Computed values

- intermetallic Rh2IrIn4 (R-3m): r²SCAN lightness (L*) 78, a* coordinate in CIELAB color space 1, colour coordinate b* 14, C*_ab 14